First-principles data

With r2SCAN, we obtain for a (112̄0)-oriented Zn₅Au surface in P6̄2m a surface formation energy of 0.8 J/m².